First-principles data

Compound & Space group & Theory & Density of states within about 0.4 eV of the Fermi energy [states/eV per atom] \\
\hline
zirconium tantalum molybdenum sulfide ZrTaMo$_2$S$_8$ & No. 187 & rev-vdW-DF2 & 0.303 \\